r2SCAN predicts that the nickel iron oxide Ni3Fe3O8 (space group Imm2, #44) has a largest atomic moment of 3.79 μB, a magnetisation of 0.49 T and a lead of parallel spins over the best other order of -259 meV per magnetic atom.
r2SCAN gives 9R-MnBaO3 a largest atomic moment of 2.43 μB, a magnetisation of 0.00 T and a lead of parallel spins over the best other order of -98 meV per magnetic atom. In the lab, MnBaO3 (hexagonal, P63/mmc) shows an ordered moment of 3 μB (for Mn, 1.8 K).